monoclinic ordered W0.4Mo0.6 (C2/m) by MACE-MPA-0 (machine-learned potential) => volume 15.8 Å^3/atom